Simulation summary

Task: estimate the r²SCAN result for PbBeZn2Se4 (space group P3m1).
Answer: hole mass (harmonic mean over directions) 0.446 m_e

Q: What does vdW-DF-C09 give for Sn3Cd2S5 (space group R3m)?
A: The hole mass (harmonic mean over directions) is 0.608 m_e.

Q: What does GLLB-SC give for Be2Si2P3As (space group C2)?
A: The hole mass (harmonic mean over directions) is 0.301 m_e.

Task: estimate the vdW-DF3-opt2 result for LiAg2VS3Se (space group Cm).
Answer: hole mass (harmonic mean over directions) 0.723 m_e

Q: What does GGA-PBEsol give for CoRh3P4S4 (space group R3)?
A: The hole mass (harmonic mean over directions) is 0.463 m_e.

Task: estimate the LAK result for C2H2Cl4 (space group P21/c) (remark: doubtful).
Answer: hole mass (harmonic mean over directions) 2.778 m_e

Task: estimate the GGA-PBEsol result for K5AgO2Te (space group P4/mmm).
Answer: hole mass (harmonic mean over directions) 1.795 m_e, shear modulus (Hill average) 11.28 GPa, Young's modulus (Hill average) 29.27 GPa, elastic constant C11 43.98 GPa and elastic constant C12 8.75 GPa

Q: What does GGA-PBEsol give for y-Y2Si2O7 (+1% equibiaxial strain in (001))?
A: The hole mass (harmonic mean over directions) is 4.319 m_e, the energy relative to the unstrained cell is 1.554 meV/atom and the mean in-plane stress, positive in tension is 2.175 GPa.

Task: estimate the GGA-PBEsol result for MgSnAs2O8 (space group C2/m) (in the MgSnP2O8 lattice) (remark: doubtful).
Answer: hole mass (harmonic mean over directions) 1.650 m_e

Task: estimate the r²SCAN result for BaPbSc4O8 (space group Pm).
Answer: hole mass (harmonic mean over directions) 2.158 m_e

Q: What does SCAN give for Hf2GeSiO8 (space group I-4) (+1.5% equibiaxial strain in (001)) (remark: doubtful)?
A: The hole mass (harmonic mean over directions) is 1.552 m_e.

Q: What does r²SCAN give for PbMg2ZnTe4 (space group Pmm2) (remark: doubtful)?
A: The hole mass (harmonic mean over directions) is 0.529 m_e.